[G0W0@ωB97X-D3(BJ)//ωB97X-D3(BJ)] gaseous AsMe2Ph, name: dimethyl(phenyl)arsine (remark: not checked against measurements): BE of occupied level 15 (levels counted from the highest, degeneracies grouped) = 22.1 eV, BE of occupied level 16 (levels counted from the highest, degeneracies grouped) = 22.8 eV, BE of occupied level 17 (levels counted from the highest, degeneracies grouped) = 23.5 eV, BE of occupied level 18 (levels counted from the highest, degeneracies grouped) = 23.7 eV, BE of occupied level 19 (levels counted from the highest, degeneracies grouped) = 26.3 eV